Computed values

At the DD-RSH-CAM with spin-orbit coupling level, LaAlN2 in P3121 shows a theoretical energy gap of 3.99 eV. At the r²SCAN level, TaW2 in P-3m1 shows a formation energy per atom of -0.09 eV/atom.